Relaxed structures from a DFT study of these cases, among others:
- the reaction Ga* + F* + HBr(g) → GaBr* + HF(g) at the added Ga atom (originally bonded to 6 F) on GaF3(01-12) with one added GaF3 unit
- the reaction GaBr* + 2 F* → GaF2Br(g) at the added Ga atom (originally bonded to 6 F) on GaF3(01-12) with one added GaF3 unit
- the reaction Ga* + 3 F* → GaF3(g) at the added Ga atom (originally bonded to 6 F) on GaF3(01-12) with one added GaF3 unit
- the reaction Ga* + 3 F* + HBr(g) → GaF2Br(g) + HF(g) at the added Ga atom (originally bonded to 6 F) on GaF3(01-12) with one added GaF3 unit
- the etch reaction GaF3(s) + HBr(g) → GaF2Br(g) + HF(g) of bulk GaF3 (R-3c)
- gaseous GaF2Br
- the reaction Ga* + F* + SiBr4(g) → GaBr* + SiFBr3(g) at the added Ga atom (originally bonded to 6 F) on GaF3(01-12) with one added GaF3 unit
- the reaction Ga* + 3 F* + SiBr4(g) → GaF2Br(g) + SiFBr3(g) at the added Ga atom (originally bonded to 6 F) on GaF3(01-12) with one added GaF3 unit

They can include metastable forms and reference structures, such as a clean host or a free molecule. Learned potentials proposed many of the starting structures, and made any amorphous part.

A slab (BrF146Ga49), relaxed in r2SCAN+rVV10 with the first 56 atoms held:
196
Lattice="14.2072 0 0 0.9766 14.1736 0 0 0 32.5" pbc="T T F"
F 6.819 0.623 6
F 13.922 0.623 6
F 3.511 4.167 6.001
F 10.614 4.166 6
F 7.306 7.71 6
F 14.411 7.71 6.001
F 3.999 11.253 6.001
F 11.103 11.253 6
F 2.131 0.551 7.268
F 9.235 0.551 7.268
F 4.355 1.89 7.332
F 11.459 1.89 7.331
F 5.927 4.095 7.269
F 13.031 4.095 7.268
F 1.047 5.433 7.332
F 8.151 5.433 7.331
F 2.62 7.638 7.269
F 9.723 7.638 7.268
F 4.843 8.977 7.332
F 11.947 8.977 7.331
F 6.415 11.182 7.269
F 13.519 11.181 7.269
F 1.536 12.52 7.332
F 8.639 12.52 7.331
Ga 0.254 0.226 7.605
Ga 7.357 0.226 7.605
Ga 4.05 3.77 7.606
Ga 11.153 3.77 7.605
Ga 0.742 7.313 7.606
Ga 7.846 7.313 7.605
Ga 4.538 10.857 7.606
Ga 11.642 10.857 7.605
Ga 3.792 0.278 8.02
Ga 10.896 0.278 8.02
Ga 0.484 3.821 8.02
Ga 7.588 3.821 8.02
Ga 4.28 7.365 8.02
Ga 11.384 7.365 8.02
Ga 0.973 10.908 8.02
Ga 8.076 10.908 8.02
F 7.137 2.047 8.249
F 14.241 2.047 8.249
F 2.252 3.317 8.225
F 9.355 3.317 8.225
F 3.829 5.591 8.25
F 10.933 5.591 8.249
F 6.048 6.86 8.226
F 13.151 6.86 8.225
F 7.626 9.134 8.249
F 14.729 9.134 8.25
F 2.74 10.403 8.226
F 9.844 10.403 8.225
F 4.318 12.678 8.249
F 11.421 12.678 8.249
F 6.536 13.947 8.225
F 13.639 13.947 8.225
F 4.572 3.448 9.468
F 11.669 3.443 9.465
F 1.252 6.99 9.475
F 8.351 6.997 9.468
F 5.071 10.531 9.46
F 12.142 10.563 9.5
F 1.747 14.077 9.467
F 8.851 14.084 9.468
F 3.412 0.878 9.71
F 10.528 0.863 9.717
F 7.215 4.424 9.71
F 14.325 4.399 9.717
F 3.938 7.967 9.714
F 11.004 7.982 9.693
F 7.72 11.515 9.712
F 14.787 11.522 9.696
F 2.958 11.516 10.809
F 5.76 0.89 10.855
F 12.872 0.884 10.881
F 1.014 2.219 10.906
F 8.114 2.248 10.878
F 2.465 4.409 10.866
F 9.563 4.434 10.869
F 4.844 5.78 10.887
F 11.912 5.774 10.852
F 6.268 7.996 10.914
F 13.37 7.954 10.923
F 1.517 9.312 10.863
F 8.6 9.337 10.881
F 10.065 11.536 10.926
F 5.299 12.873 10.872
F 12.405 12.866 10.93
Ga 0.463 0.449 11.227
Ga 7.564 0.473 11.222
Ga 4.27 4.01 11.223
Ga 11.369 4.004 11.222
Ga 0.984 7.525 11.249
Ga 8.063 7.558 11.23
Ga 4.752 11.095 11.209
Ga 11.866 11.093 11.297
Ga 11.604 7.553 11.436
Ga 1.213 11.089 11.427
Ga 4.022 0.47 11.477
Ga 11.121 0.47 11.495
Ga 0.721 3.995 11.492
Ga 7.819 4.023 11.479
Ga 4.526 7.555 11.494
Ga 8.311 11.114 11.487
F 2.216 0.033 11.825
F 9.306 0.059 11.836
F 3.735 2.297 11.844
F 10.821 2.302 11.834
F 6.015 3.588 11.833
F 13.114 3.574 11.825
F 0.423 5.806 11.844
F 7.512 5.849 11.843
F 2.749 7.072 11.792
F 9.796 7.115 11.785
F 4.214 9.389 11.842
F 11.3 9.369 11.819
F 13.637 10.645 11.831
F 6.497 10.684 11.821
F 0.917 12.916 11.832
F 7.997 12.943 11.839
F 0.096 1.026 13.033
F 7.171 1.122 12.987
F 3.901 4.642 12.997
F 11.006 4.633 13.001
F 0.766 8.076 13.007
F 7.812 8.191 13.037
F 4.379 11.742 12.978
F 11.584 11.661 13.097
F 4.548 0.129 13.242
F 11.654 0.164 13.249
F 1.267 3.638 13.248
F 8.354 3.682 13.239
F 11.903 7.147 13.215
F 8.838 10.783 13.239
F 1.846 10.873 13.162
F 5.039 7.241 13.269
F 2.429 0.961 14.425
F 9.533 1.077 14.425
F 13.385 4.5 14.424
F 8.672 6.004 14.422
F 12.262 9.439 14.355
F 6.737 11.678 14.416
F 13.909 11.825 14.424
F 4.828 2.437 14.491
F 11.935 2.438 14.486
F 6.262 4.567 14.465
F 1.693 5.93 14.492
F 5.337 9.534 14.506
F 9.098 13.111 14.487
F 2.966 8.196 14.551
Ga 0.629 0.72 14.749
Ga 7.741 0.732 14.681
Ga 4.458 4.242 14.692
Ga 11.585 4.238 14.692
Ga 4.944 11.322 14.668
Ga 1.208 7.703 14.833
Ga 8.27 7.775 14.76
F 13.689 7.038 14.923
F 14.791 9.534 14.912
Ga 12.113 11.284 14.871
F 1.983 13.064 14.918
Ga 11.959 7.702 15.049
Ga 1.414 11.252 14.982
Ga 4.242 0.67 15.09
Ga 11.313 0.693 15.101
Ga 0.99 4.237 15.095
Ga 8.076 4.244 15.081
Ga 4.761 7.77 15.137
F 10.095 8.042 15.104
Ga 8.537 11.341 15.089
F 3.256 10.859 15.33
F 6.099 0.279 15.392
F 13.184 0.302 15.439
F 2.834 3.762 15.413
F 9.929 3.82 15.376
F 6.619 7.306 15.398
F 8.044 9.483 15.405
F 10.351 10.888 15.38
F 4.779 12.978 15.447
F 11.829 13.056 15.407
F 0.538 2.387 15.495
F 7.598 2.406 15.453
F 4.312 5.917 15.459
F 11.472 5.897 15.533
F 12.807 10.779 16.543
F 3.824 1.207 16.691
F 10.945 1.294 16.697
F 0.569 4.834 16.676
F 7.757 4.874 16.673
F 1.054 8.073 16.7
F 12.512 8.303 16.721
F 8.117 11.881 16.692
F 4.477 8.339 16.756
F 1.095 10.961 16.789
Ga 14.04 9.478 17.233
Br 13.994 9.483 19.463

A slab (BrF146Ga49), relaxed in r2SCAN+rVV10 with the first 56 atoms held:
196
Lattice="14.2072 0 0 0.9766 14.1736 0 0 0 32.5" pbc="T T F"
F 6.819 0.623 6
F 13.922 0.623 6
F 3.511 4.167 6.001
F 10.614 4.166 6
F 7.306 7.71 6
F 14.411 7.71 6.001
F 3.999 11.253 6.001
F 11.103 11.253 6
F 2.131 0.551 7.268
F 9.235 0.551 7.268
F 4.355 1.89 7.332
F 11.459 1.89 7.331
F 5.927 4.095 7.269
F 13.031 4.095 7.268
F 1.047 5.433 7.332
F 8.151 5.433 7.331
F 2.62 7.638 7.269
F 9.723 7.638 7.268
F 4.843 8.977 7.332
F 11.947 8.977 7.331
F 6.415 11.182 7.269
F 13.519 11.181 7.269
F 1.536 12.52 7.332
F 8.639 12.52 7.331
Ga 0.254 0.226 7.605
Ga 7.357 0.226 7.605
Ga 4.05 3.77 7.606
Ga 11.153 3.77 7.605
Ga 0.742 7.313 7.606
Ga 7.846 7.313 7.605
Ga 4.538 10.857 7.606
Ga 11.642 10.857 7.605
Ga 3.792 0.278 8.02
Ga 10.896 0.278 8.02
Ga 0.484 3.821 8.02
Ga 7.588 3.821 8.02
Ga 4.28 7.365 8.02
Ga 11.384 7.365 8.02
Ga 0.973 10.908 8.02
Ga 8.076 10.908 8.02
F 7.137 2.047 8.249
F 14.241 2.047 8.249
F 2.252 3.317 8.225
F 9.355 3.317 8.225
F 3.829 5.591 8.25
F 10.933 5.591 8.249
F 6.048 6.86 8.226
F 13.151 6.86 8.225
F 7.626 9.134 8.249
F 14.729 9.134 8.25
F 2.74 10.403 8.226
F 9.844 10.403 8.225
F 4.318 12.678 8.249
F 11.421 12.678 8.249
F 6.536 13.947 8.225
F 13.639 13.947 8.225
F 4.575 3.444 9.464
F 11.669 3.447 9.466
F 1.247 6.998 9.486
F 8.36 6.997 9.467
F 5.066 10.532 9.462
F 12.143 10.561 9.495
F 1.747 14.071 9.465
F 8.851 14.085 9.467
F 3.41 0.877 9.709
F 10.523 0.871 9.713
F 7.216 4.427 9.709
F 14.323 4.402 9.715
F 3.936 7.969 9.712
F 11.015 7.979 9.698
F 7.711 11.518 9.709
F 14.791 11.514 9.701
F 2.951 11.509 10.823
F 5.757 0.89 10.852
F 12.87 0.884 10.871
F 1.011 2.216 10.892
F 8.114 2.252 10.875
F 2.466 4.405 10.861
F 9.566 4.441 10.869
F 4.847 5.776 10.873
F 11.918 5.781 10.859
F 6.275 7.995 10.898
F 13.378 7.96 10.941
F 1.516 9.309 10.887
F 8.601 9.34 10.875
F 10.058 11.539 10.911
F 5.293 12.869 10.877
F 12.4 12.872 10.919
Ga 0.46 0.446 11.222
Ga 7.562 0.478 11.22
Ga 4.273 4.008 11.217
Ga 11.371 4.011 11.222
Ga 8.071 7.561 11.227
Ga 4.747 11.09 11.214
Ga 0.989 7.522 11.271
Ga 11.859 11.098 11.285
Ga 11.612 7.559 11.448
Ga 1.206 11.086 11.441
Ga 4.019 0.469 11.477
Ga 11.118 0.477 11.487
Ga 0.722 3.989 11.484
Ga 7.822 4.026 11.478
Ga 4.535 7.55 11.484
Ga 8.305 11.118 11.479
F 2.212 0.034 11.823
F 9.304 0.063 11.832
F 3.736 2.295 11.842
F 10.82 2.31 11.83
F 6.018 3.591 11.831
F 13.114 3.575 11.824
F 0.427 5.799 11.848
F 7.518 5.853 11.842
F 2.758 7.067 11.793
F 9.804 7.124 11.797
F 4.219 9.381 11.843
F 11.297 9.376 11.821
F 6.493 10.685 11.821
F 13.626 10.651 11.829
F 0.916 12.915 11.836
F 7.994 12.947 11.835
F 0.092 1.028 13.023
F 7.165 1.13 12.983
F 3.904 4.641 12.988
F 11.011 4.648 13.001
F 0.772 8.062 13.043
F 7.815 8.198 13.03
F 4.36 11.732 12.986
F 11.562 11.679 13.076
F 4.544 0.121 13.241
F 11.657 0.181 13.238
F 1.264 3.604 13.235
F 8.361 3.687 13.237
F 5.09 7.223 13.243
F 11.94 7.168 13.229
F 8.82 10.79 13.233
F 1.819 10.854 13.185
F 2.426 0.955 14.422
F 9.529 1.098 14.41
F 13.394 4.522 14.427
F 1.689 5.889 14.435
F 8.689 6.011 14.421
F 12.297 9.468 14.36
F 6.716 11.684 14.419
F 13.893 11.792 14.415
F 4.838 2.429 14.474
F 11.941 2.461 14.483
F 6.269 4.568 14.459
F 3.017 8.168 14.457
F 5.335 9.539 14.499
F 9.088 13.12 14.477
Ga 0.624 0.708 14.736
Ga 7.738 0.741 14.677
Ga 4.467 4.232 14.679
Ga 11.592 4.263 14.693
Ga 4.922 11.32 14.677
Ga 8.286 7.784 14.75
Ga 12.083 11.312 14.848
Ga 1.268 7.665 14.857
F 1.977 13.055 14.893
F 13.708 7.075 14.998
F 14.855 9.494 15.022
Ga 1.395 11.249 15.009
Ga 4.24 0.668 15.085
Ga 11.309 0.717 15.088
Ga 0.999 4.21 15.074
Ga 8.085 4.252 15.079
Ga 11.977 7.738 15.067
Ga 4.786 7.758 15.1
F 10.108 8.067 15.075
Ga 8.516 11.351 15.082
F 6.097 0.284 15.389
F 13.175 0.294 15.421
F 2.845 3.744 15.397
F 9.939 3.839 15.38
F 4.309 5.909 15.44
F 6.636 7.3 15.385
F 8.038 9.487 15.402
F 3.238 10.851 15.362
F 10.328 10.892 15.35
F 11.8 13.086 15.369
F 0.53 2.374 15.486
F 7.601 2.414 15.453
F 11.483 5.924 15.536
F 4.763 12.978 15.451
F 12.708 10.877 16.557
F 3.827 1.219 16.682
F 10.945 1.307 16.687
F 0.609 4.794 16.67
F 7.757 4.883 16.668
F 4.497 8.309 16.726
F 8.11 11.896 16.685
F 12.444 8.388 16.75
F 0.991 11.099 16.815
Br 1.37 7.868 17.313
Ga 13.909 9.639 17.325
F 13.631 9.896 19.006
